Calculated properties

Y<sub>2</sub>TaNbO<sub>8</sub> (C222, orthorhombic), +2.4% uniaxial strain along [001] by DFT (PBE) (remark: doubtful) -> hole mass (harmonic mean over directions) 2.876 m_e